Simulation summary

| Compound | Space group | System | Method | Remark | Conduction-band effective mass [m_0] |
|---|---|---|---|---|---|
| Pb2SSe | #38 | - | revPBE | doubtful | 0.16 |
| Rb3TaSe4 | #121 | - | GGA-PBE | - | 0.99 |
| double perovskite Cs2CuBiCl6 | - | external pressure of 4 GPa | optB88-vdW | - | 0.39 |
| Mg4TeSe3 | #160 | -3% biaxial strain in (0001), no Poisson relaxation | GGA-PBE | - | 0.19 |